β-Si3N4(0001) with mixed OH/NH termination (6.0 and 6.0 groups per nm², respectively), H2O adsorbed on a full inhibitor layer of bis(dimethylamino)dimethylsilane (bound by SiMe2(NMe2)2 + H* → SiC4H12N* + C2H7N; 2.0 per nm²), 1.50 nm² supercell by r2SCAN+rVV10 (remark: the slab has a lower form) -> shortest distance from the molecule's H to the surface's N 1.66 angstrom, shortest distance from the molecule's O to the surface's H 1.66 angstrom, shortest distance from the molecule's H to the surface's O 2.21 angstrom, maximum O-H bond elongation upon adsorption 5 %, net charge of the adsorbed molecule by Bader charge analysis -0.03 e